Computed values

| crystal | method | remark | activation energy for adatom hopping on the upper terrace [eV] | edge-diffusion activation barrier at the lower step edge (hop mechanism) [eV] | activation energy for hopping down over the step edge, starting at the upper edge [eV] | excess energy of the hop-down transition state over the terrace-hop transition state [eV] | E_a for step descent by exchange (initial state at the upper step edge) [eV] | excess energy of the exchange-descent transition state over the terrace-diffusion transition state [eV] |
|---|---|---|---|---|---|---|---|---|
| a single Ru adatom at a close-packed step of Cu(100) | PBEsol | the same calculation in r2SCAN+rVV10 missed its lab check on barriers; the adatom is metastable, as it's lower once it enters or rearranges the surface | 0.931 | 0.480 | 1.572 | 0.688 | 0.385 | -0.499 |
| single Cu adatom at an A step (with a square microfacet) of Rh(111) | PBEsol | the same calculation in r2SCAN+rVV10 missed its lab check on barriers | 0.118 | 0.523 | 0.440 | 0.342 | 0.872 | 0.774 |